1. amorphous In-Zn oxide (In:Zn = 1:5), Zn atom (bonded to 4 O; 3.98 Å from the defect) at an O vacancy holding two H (charge 0; as two H on metals; the missing O was bonded to 4 Zn; nearest metals Zn at 1.9 Å, Zn at 1.9 Å, Zn at 2.3 Å, Zn at 2.4 Å and Zn at 3.1 Å): r²SCAN (remark: such values missed their lab check; a learned potential made the glass) nuclear quadrupole coupling constant C_Q of ⁶⁷Zn 21.9 MHz, electric-field-gradient (EFG) asymmetry η 0.73
2. cubic CdSe (F4̄3m), cleavage fracture on (111) planes, cleaved between atomic layers 2.65 Å apart, one surface Cd-terminated and the other Se-terminated: r²SCAN (remark: not checked against measurements; may depend on the slab's thickness) relaxed cleavage energy (sum over both faces, 1×1 cell) 1.932 J/m2, sum of the unrelaxed surface energies of the two cleavage faces (γ1 + γ2) 2.03 J/m2, unrelaxed work of separation per bond broken 2.06 eV
3. amorphous Al2O3 on amorphous InGaZn4O7, Zn atom (bonded to 4 O at 1.88 to 2.13 Å; 3.4 Å from the defect's centre; 4.0 Å into the amorphous InGaZn4O7 from the interface) at N on O's site with added H (charge +5; spin moment 1 μB; 6.7 Å into the amorphous InGaZn4O7 from the interface) in a stack: HSE06 ΔSCF (remark: atoms' shifts narrowly missed their lab check; one small model of the interface; the mean of any spin-split line; includes a wider rearrangement of the stack; an unsure alignment; atoms move off their sites) Zn 2p core-level shift with respect to the mean binding energy in the interior of a-InGaZn₄O₇ without the defect 1.40 eV
4. (110) facet of MgF₂, ligand transfer F* + AlCl2(CH3) → Cl* + AlFCl(CH3), which hands Cl to a top Mg atom (originally bonded to 5 F), surface unit cell of 1.58 nm²: r2SCAN+rVV10 (remark: not checked against measurements) adsorption energy before reaction (negative if bound) -2.34 eV
5. tetragonal GeO₂, Ga_Ge-F_O complex, charge 0, atom: F with 2 Ge at 1.98 to 2.03 Å, 1 Ga at 2.07 Å and 1 O at 2.46 Å, part of the defect: r2SCAN ΔSCF (remark: such values missed their lab check, which had only other elements) F 1s binding energy minus that of fluorine substituting for oxygen in charge state +1 -0.53 eV, initial-state F 1s binding-energy shift with respect to the F_O defect with charge +1 -0.63 eV, final-state contribution to the F 1s core-level shift relative to F on the O site in charge state +1 0.10 eV
6. transgranular (lattice) diffusion of Pt in fcc Rh: GGA-PBEsol (remark: the same calculation in r2SCAN missed its lab check) diffusion activation energy Q, including any defect formation 3.98 eV
7. (0001)-oriented hexagonal La₂O₃ with a hydroxylated surface (OH coverage: 10.0 nm⁻²), band of the bend of OH bonded to Hf and two La (the 4th highest in wavenumber of 4 such; one mode per cell) at the reacting site before the step O-HfCl3* + H2O → O-HfCl2(OH)* + HCl (earlier: HfCl4 binds at O-H and loses Cl as HCl), 1.2 nm² supercell: rev-vdW-DF2 (remark: such values missed their lab check in r2SCAN+rVV10; one of several forms of this termination; less sure, as it couples to atoms that were held) harmonic frequency ω 558 cm^-1
8. InN (P63mc) with O on 2.78% of the N sites (8.9×10²⁰ cm⁻³), periodic array of neutral dopants, at the undoped r2SCAN lattice, site symmetry 3m: r²SCAN (remark: not checked against measurements) mean bond distance between the oxygen atom and its first neighbours 2.232 Å, shortest nearest-neighbour bond length at the oxygen atom 2.229 Å, longest bond length around O 2.239 Å, magnitude of the O off-centring from the lattice site 0.01 Å, average bond length of the replaced host atom before doping 2.163 Å